DFT results

Crystal  Space group  Case  Method  Frequency below which heat is carried in 100 nm grains (50%) [cm-1]  Frequency below which heat is carried in 100 nm grains (90%) [cm-1]
3R-AgCrO₂  -  at 300 K  r²SCAN+U  169  333
PbFeP₂O₇  P2₁/c, #14  at 300 K  r²SCAN+U  46  233
MgSbAsO₆  P3̄1c, #163  at 300 K  DFT-r2SCAN  115  297
Tb₃FeGaS₇  P6₃, #173  at 300 K  DFT-r2SCAN  39  132
CaSnO₂S  P4mm, #99  at 300 K  DFT-r2SCAN  103  318
NbSiO₄  I4₁/amd, #141  at 600 K  DFT-r2SCAN  126  334
CrMoSe4  P-6m2  at 300 K  r²SCAN+rVV10  82  129
SrCaTe2  P4/mmm  at 300 K  r²SCAN+rVV10  67  117
CuNi₂(PO₄)₂  P2₁/c, #14  at 600 K  r²SCAN+U  80  196
CsBa2SnS4Cl  I4/mcm  at 600 K  r²SCAN+rVV10  38  106
Ba₂PtZrO₆  Fm3̄m, #225  at 600 K  DFT-r2SCAN  87  293
MgCoF6  R-3  at 300 K  r²SCAN+U  82  288
Mg₃Ga₂Se₆  R3, #146  at 600 K  r²SCAN+rVV10  40  104
Ba₂Mg₂B₂TeO₁₀  Cmce, #64  at 300 K  DFT-r2SCAN  79  292
Mg₂Cr₃TiS₈  R3̄m, #166  at 600 K  DFT-r2SCAN  74  192
tetragonal Cu₂S  -  at 300 K  DFT-r2SCAN  43  116